Simulation summary

When Cr (chromium metal) [Im-3m, no. 229] is calculated with GGA-PBEsol, the lattice constant a is 2.817 Å, the density is 7.728 g/cm³ and the mean distance to the nearest neighbour is 2.439 Å. When it is measured, a = 2.878 Å (bcc) and the density is 7.1 g/cm³ (bcc).
When CaHfMoO6 [F-43m, no. 216] is calculated with GGA-PBE, the energy of formation is -2.70 eV per atom.
We ran LDA on MnFe2Co4Ni5 [Pmmm, no. 47] (+3.6% [001] uniaxial strain) and found that its net moment is 1.28 μB per atom.
We ran GFN1-xTB (tight binding) on Bi8Se3Te [P3m1, no. 156] (remark: doubtful: it relaxed to a cell whose proportions differ from the given one's by over 8%) and found that its lowest optical phonon at the zone centre (negative if imaginary) is 27.23 cm⁻¹.
When TaZrN2 [P-6, no. 174] (at the lattice parameters of TaRuN2) is calculated with LAK (remark: doubtful), the density of states within about 0.4 eV of the Fermi level is 0.358 states/eV per atom.
When wurtzite zinc(II) selenide is calculated with PET-MAD-S 1.6 (machine-learned potential) (remark: doubtful: it includes the strain energy of another functional's geometry), the energy relative to the zinc blende structure is 6.62 meV/atom.
When an atomically thin sheet of MnBi2Te4 is calculated with GGA-PBE, the ionization potential is 4.81 eV.
We ran GGA-PBE on Li2MnV3O8 [R3m, no. 160] (-1% [0001] uniaxial strain) (remark: doubtful: the gap is so narrow that the bands may be inverted) and found that its hole mass (harmonic mean over directions) is 2.103 m_e.